Task: estimate the MACE-MPA-0 (machine-learned potential) result for ScYGe2O7 (C2) ((001) in-plane biaxial strain of -2.4%).
Answer: lowest optical phonon frequency at Γ (imaginary shown as negative) 61.53 1/cm

Task: estimate the optPBE-vdW result for Zn2Pb2SSe3 (Pm).
Answer: hole effective mass (harmonic mean over directions) 0.344 m0

Q: What does GGA-PBEsol give for hafnium tin antimonide (Hf2SnSb3) (P-4m2) ((100) in-plane biaxial strain of +1.5%)?
A: The atomic volume is 24 Å^3/atom.

Q: What does r2SCAN meta-GGA give for intermetallic Zr4CuGa (I422)?
A: The mean density of states in a window of roughly ±0.4 eV centred on EF is 0.989 states/eV per atom.

Q: What does vdW-DF3-opt1 give for intermetallic Ca3Al (P4/mmm) (in the unit cell of Ca3Mg)?
A: The average Fermi velocity is 2.328 10⁵ m/s.

Q: What does DFT-LDA give for Na3As-type Na3Sb?
A: The calculated direct band gap is 0.513 eV.
Experimentally, Na3Sb (P63/mmc) has a band gap of 1.1 eV (α).

Q: What does GGA-PBEsol give for ordered Si0.125Ge0.875 (P-4m2)?
A: The lowest optical phonon frequency at Γ (imaginary shown as negative) is 67.09 1/cm.

Q: What does r2SCAN meta-GGA give for Ba2GaTaO6 (Fm-3m) (on the lattice of Ba2InTaO6) (remark: without LO-TO splitting)?
A: The top zone-centre optical mode is 696 1/cm.

Q: What does HSE06 hybrid DFT give for Cu2SiSe3 (Cc)?
A: The atomic volume is 21 Å^3/atom.

Q: What does BEEF-vdW give for K4NiSb2S8 (P-1)?
A: The E_form is -0.8 eV atom⁻¹.

Task: estimate the GGA-PBEsol result for ordered Zr0.5Hf0.5N (Pmmn).
Answer: lowest optical phonon frequency at Γ (imaginary shown as negative) 119.8 1/cm, electron-phonon coupling parameter 0.673 and electronic MFP λe (T = 300 K) 6.032 nm

Q: What does r2SCAN meta-GGA give for Hg4Mg2SeS5 (Cm)?
A: The atomic volume is 25 Å^3/atom.